Calculated properties

MgZn3S3Se (P3m1) by DFT-HSE06 → calculated band gap 2.81 eV
AgSbF6 (R-3) by DFT-HSE06 → calculated band gap 4.11 eV